Calculated properties

We ran DFT (r2SCAN) on the D03 Fe<sub>3</sub>Ge(110) surface (6.0 Å thick film) and found that its work function is 4.61 eV.

When Ca4Pd4AsP3 [Fmm2] is calculated with SOGGA (remark: doubtful: it includes the strain energy of another functional's geometry), the energy of mixing from CaPdAs and CaPdP in the P-6m2 structure is 1.226 meV/atom.

When the (110) surface of NaLi2Sb [Fm-3m] (21.5 Å film) is calculated with PET-MAD-S 1.6 (machine-learned potential), the surface energy is 0.57 J/m².

When tetragonal Cs<sub>2</sub>LiAgBr<sub>4</sub> [P4mm, #99] is calculated with MACE-MPA-0 (machine-learned potential), the formation energy is -1.51 eV per atom.

When Sn on the Sb site (3-fold site) in monoclinic Sb<sub>2</sub>AsSe<sub>2</sub> [C2/m, #12] (1 out of 12) is calculated with DFT (LDA), the calculated gap between filled and empty levels is 0.000 eV.

When Sr on the La site in double perovskite NaLa<sub>2</sub>RuO<sub>6</sub> (1 out of 8) is calculated with hybrid DFT (HSE06) (remark: not the ground state), the calculated gap between filled and empty levels is 1.053 eV, the net spin moment of the cell is 11 μB and the largest spin moment on one atom is 1.828 μB.

We ran DFT-PBEsol on a (100) film of Pt2AgZn2 (about 7 Å thick (on the ordered crystal's own axes)) and found that its density of states within about 0.2 eV of the Fermi level is 0.302 states/eV per atom.

When the cubic Ba<sub>2</sub>Au(001) surface [Fd-3m, #227] (9.9 Å thick film) is calculated with r2SCAN+SOC, the density of states within about 0.2 eV of the Fermi level is 0.893 states/eV per atom.

When a neutral N interstitial in NbTi5Si6 [Immm] (24-atom cell, from the pure elements) is calculated with MACE-MPA-0 (machine-learned potential), the formation energy is -0.42 eV.

We ran HSE06+SOC on Ir on the Rh site in a sheet of RhSbS<sub>3</sub> (1 out of 8) and found that its ionization potential is 5.59 eV.

When orthorhombic Mn<sub>5</sub>Co [Cmmm, #65] is calculated with MEAM (force field), the shear modulus (Hill average) is 43.69 GPa, the Young's modulus (Hill average) is 119.3 GPa, the Poisson's ratio (Hill average) is 0.366, the longitudinal speed of sound in a polycrystal is 5.204 km/s, the transverse speed of sound in a polycrystal is 2.394 km/s and the elastic Debye temperature is 349.7 K.

We ran r2SCAN+SOC on the tetragonal Hf<sub>4</sub>CuGa(101) surface [P4/mcc, #124] (8.1 Å thick film) and found that its calculated band gap is 0.00 eV.